DFT results

Al2 Ga3 N6 Sc1(10-10) surface in P31m, #157, 14.5 Å slab | MACE-MPA-0+D3(BJ) (machine-learned potential) | E_surf 2.21 J/m^2
Al1 As5 Ga4(11-20) surface in Cm, #8, 4.0 Å slab | MS2 | ionization potential (IP) 5.50 eV
As3 B1 In2(11-20) surface in P3m1, #156, 6.1 Å slab | PBE | ionization potential (IP) 4.56 eV
Heusler ScCu2In in Fm-3m, (110) surface, 4.5 Å film | PBE (remark: doubtful: it includes the strain energy of another functional's geometry) | E_surf 1.23 J/m^2